compound	space group	system	theory	computed minimum direct band gap [eV]
HgGeF$_{6}$	R$\bar{3}$	-	DD-r2SCANH	7.736
ordered Mg$_{0.5}$Hg$_{0.5}$O	R$\bar{3}$m	+1% uniaxial strain along [1-100]	DD-RSH-CAM	4.669
K$_{2}$AgSb	Cmcm	-2.25% uniaxial strain along [100]	r2SCAN+SOC	1.584
KNbO$_{2}$	R3m	-	r²SCAN	1.788